Simulation summary

Compound, Space group, Case, Method, Result
orthorhombic lithium disilicate (Li2Si2O5), Ccc2, -, PBEsol, mean electron mass 0.55 electron masses
B1 scandium monosulfide, -, "(001) biaxial strain, ε∥ = +2%, ε⊥ = 0", r2SCAN, mean distance to the nearest neighbour 2.609 Å; shortest distance from S to its first shell of neighbours 2.609 Å; longest distance from S to its first shell of neighbours 2.661 Å
CoRuAl2, P4/mmm, "+3% uniaxial strain along [001], other dimensions held", r2SCAN, density of states within about 0.2 eV of the Fermi level 0.451 states/eV per atom; mean Fermi velocity 4.754 10⁵ m/s
orthorhombic Hf2Ti3C2N3, Imm2, (001) plane strained biaxially by +1%, PBE, "density of states within about 0.2 eV of the Fermi level 0.347 states/eV per atom; energy relative to the unstrained cell 3.505 meV/atom; mean in-plane stress, positive in tension 5.445 GPa"